1. triclinic C<sub>22</sub>H<sub>32</sub>CoN<sub>2</sub>O<sub>10</sub> in No. 1: r2SCAN+rVV10 shifted to the HSE06 gap onset of direct absorption at 1 per μm 5.69 eV, calculated onset above band gap 1.54 eV, onset of direct absorption at 10 per μm 6.10 eV, direct absorption at 589 nm 0.00 per μm, efficiency of an ideal solar cell 0.5 μm thick by direct absorption 0.0 %
2. LuRuH4 in Ama2: r2SCAN volume 8 Å³ per atom
3. rhombohedral Hf<sub>8</sub>C<sub>5</sub> in No. 166: r2SCAN wavelength (dip in reflectance) 430 nm, reflectance (dip in reflectance) 36 %
4. rhombohedral LiMoO<sub>2</sub> in No. 166: HSE06 sizes of the largest moments within atomic spheres (Mo) 1.56 μB